compound  space group  method  theoretical band gap [eV]
Ba1 Hf1 O9 Si3  P-6c2  r2SCAN  5.34
As3 In5 Se3  Pmm2  r²SCAN+rVV10  0.40